At the r2SCAN meta-GGA level, carbon replacing oxygen paired with carbon replacing oxygen in monoclinic hafnium(IV) oxide (remark: C_O–C_O(+8) may not be converged; the host may rearrange around C_O–C_O(+8); a level of C_O–C_O may be missing) shows a pair binding energy ((C_O–C_O)^{8+} formed from C_O^{4+} + C_O^{4+}, isolated defects minus complex) of -2.28 eV. At the r2SCAN+rVV10 level, a self-trapped hole (STH) in bismuth(V) fluoride in I4/m shows an energy gain upon self-trapping of 1.24 eV, a height of the level above the top of the valence band of 3.09 eV and an energy cost of the lattice distortion of 1.85 eV. According to r2SCAN meta-GGA, CaFe2O4-type CaCo2O4 has a mean atomic volume of 9.3 Å3/atom. According to HSE06 hybrid DFT, a Sc2Ti2O7(010) slab in C2/m (Sc-terminated, with 2 O beneath, from the bulk band edges) has an ionisation energy of 7.77 eV.